First-principles data

Compound & Symmetry & System & Functional & Remark & Ionization energy [eV] \\
\hline
SrMg$_2$F$_6$ (strontium magnesium fluoride) & P-31m & (11-20) face, 10.5 Å thick & DFT (PBEsol) & - & 8.37 \\
KYbS$_2$ (potassium ytterbium sulfide) & - & slab cut parallel to the (11-20) plane, approximately 8 Å thick, with Na on the outermost K sites & DFT (PBEsol) & 4f levels left out & 4.92 \\
(11-20)-oriented AlGa$_3$N$_2$P$_2$ surface & R3m & 5.3 Å thick & DFT (PBEsol) & - & 5.24 \\
Sb$_2$SSe$_2$ & R3m & free-standing 2D crystal, 3 ML & r2SCAN+rVV10 & doubtful & 5.90 \\
HfGeO4 & P-421m & (100) surface, 4.6 Å film & HSE06 hybrid DFT & - & 8.88 \\
(010)-oriented Pb$_2$SeTe surface & C2/m & 4.4 Å thick & HSE06 hybrid DFT & - & 5.13 \\
NaRaIrH$_6$ (sodium radium iridium hydride) & F-43m & (110) face, 8.4 Å thick & r2SCAN meta-GGA & doubtful: the cells may differ in a second way, such as a distortion that only some of them made, so their differences needn't come from the stated change & 4.74 \\
CsH (cesium hydride) & P6$_3$/mmc & (10-10) face, 7.4 Å thick & DFT (PBEsol) & - & 2.13 \\
YFBr2 & Immm & sheet, 3 layers & r2SCAN+D3(BJ) & - & 7.78 \\
(010)-oriented Pb$_6$S$_2$SeTe$_3$ surface & C2/m & 6.6 Å thick & HISS & - & 4.65 \\
NaLuSe$_2$ (sodium lutetium selenide) & R-3m & (11-20) face, 6.0 Å thick & DFT (PBEsol) & - & 4.52 \\
LiCl$_2$ (lithium chloride) & P-1 & (100) face, 7.0 Å thick & HSE06 hybrid DFT & - & 8.25 \\
In$_2$Al$_3$As$_5$ (indium aluminum arsenide) & Cm & (010) face, 8.3 Å thick & HISS & - & 5.92 \\
Hf$_3$S$_4$Se$_2$ & - & vanadium replacing Hf in a sheet, 1 of 12 replaced & HISS & doubtful: the cell isn't fully relaxed & 6.94 \\
Cd$_2$ZnSe$_3$ (cadmium zinc selenide) & P3m1 & (11-20) face, 6.3 Å thick & PBEsol+D3 & - & 5.69 \\
YInGaN$_3$ (yttrium indium gallium nitride) & - & slab cut parallel to the (100) plane, with a thickness of about 11 Å, orientation given in the ordered crystal's own axes & HISS & - & 6.79 \\
Cs$_2$AuBr$_7$ (cesium gold bromide) & I4/mmm & (100) face, 11.9 Å thick & BLYP & - & 5.67 \\
(110)-oriented Tl$_2$GeF$_6$ surface & Fm-3m & 9.0 Å thick & DFT (PBEsol) & - & 7.87 \\
InGaAs2 & P-4m2 & (100) surface, 6.2 Å film & HISS & - & 5.46 \\
MoSTe & Pmmn & sheet, 2 layers & MS-PBEl & - & 5.03 \\
CaSn$_2$S$_5$ (calcium tin sulfide) & Pmmn & free-standing 2D crystal, layer number N = 1 & r2SCAN+rVV10 & - & 6.55 \\
(110)-oriented Ni$_2$Ge$_3$O$_8$ surface & C2/m & 4.9 Å thick & DFT (PBEsol) & - & 5.96 \\
(10-10)-oriented Na$_3$Ba$_3$PBi$_2$ surface & P-62m & 14.5 Å thick & r2SCAN meta-GGA & - & 2.93 \\
Ga2SeS & - & As substituting for S in a sheet, 1 in 8 & MS-B86bl & - & 5.57 \\
CdGa$_4$Bi$_4$S (cadmium gallium bismuth sulfide) & R3m & (010) face, 6.6 Å thick & r2SCAN meta-GGA & - & 4.54 \\
(11-20)-oriented CsClF$_6$ surface & R-3m & 8.6 Å thick & HSE06 hybrid DFT & - & 8.49 \\
(100)-oriented La$_2$MgSiO$_6$ surface & I4/m & 8.0 Å thick & r2SCAN meta-GGA & - & 6.18 \\
(100)-oriented Pb$_5$Se$_2$Te$_3$ surface & I4/mmm & 4.5 Å thick & HSE12 & - & 5.20 \\
Ga4AlP4Sb & Cm & (010) surface, 7.9 Å film & DFT (PBEsol) & - & 5.22 \\
(11-20)-oriented AlGa$_2$BAs$_4$ surface & R3m & 9.6 Å thick & DFT-LDA & - & 5.08 \\
InGa$_4$As$_5$ (indium gallium arsenide) & I-4m2 & (100) face, 8.1 Å thick & r2SCAN meta-GGA & - & 5.11 \\
(100)-oriented AlBAs$_2$ surface & P-4m2 & 16.4 Å thick & r2SCAN meta-GGA & - & 4.84 \\